{"formula": "C6H16Br2GeP2", "sg": "C2/c, monoclinic", "xc": "r2SCAN+rVV10", "hole mass (along b) [m_e]": 8.0, "hole mass (at 8° from the normal to the bc plane) [m_e]": 11, "hole mass (at 8° from c) [m_e]": 35}
{"formula": "Cu2 La3 O8 Y1", "sg": "P4mm, tetragonal", "xc": "HSE", "calculated band gap [eV]": 2.17}
{"formula": "ordered LaGa0.5Al1.5", "sg": "Fmmm, orthorhombic", "xc": "r²SCAN", "unscreened plasma energy of free electrons [eV]": 3.52, "least unscreened plasma energy over polarisations [eV]": 2.93, "lowest plasmon [eV]": 12.63, "sunlight absorbed by an opaque piece [%]": 50, "daylight through a 10 nm film [%]": 27, "width of hyperbolic range [eV]": 0.00}
{"formula": "Sn1 Te4 Y5", "sg": "I4/m, tetragonal", "xc": "r2SCAN+rVV10", "shear modulus [GPa]": 34.2, "Young's modulus [GPa]": 87.4, "Poisson ratio": 0.28, "density [g/cm³]": 6.10, "hydrostatic bulk modulus [GPa]": 65.1, "universal anisotropy index": 2.3}
{"formula": "Al8 Fe9 Hf2", "sg": "R-3m, rhombohedral", "xc": "r²SCAN", "sizes of spin moments (with spin-orbit coupling, Hf) [μB]": 0.18}
{"formula": "Ga6 Mg2 Sn1", "sg": "Imm2, orthorhombic", "xc": "r²SCAN", "width of hyperbolic range [eV]": 0.00, "mean interband ε2 from 800 to 2500 nm": 66}
{"formula": "Mg1 Pd1 Sn1", "sg": "P-62m, hexagonal", "xc": "r²SCAN", "reflectance (450 nm) [%]": 57, "reflectance (550 nm) [%]": 58, "reflectance (633 nm) [%]": 56, "reflectance (650 nm) [%]": 54}
{"formula": "Co3 Ti2 V1", "sg": "P4/mmm, tetragonal", "xc": "r²SCAN", "electrons per atom (filled shells, Ti 3d)": 3.0, "band centre from the Fermi level (filled shells, Ti 3d) [eV]": -2.37, "electrons per atom (filled shells, V 3d)": 4.0, "band centre from the Fermi level (filled shells, V 3d) [eV]": -1.85, "electrons per atom (filled shells, Co 3d)": 7.8, "band centre from the Fermi level (filled shells, Co 3d) [eV]": -2.57}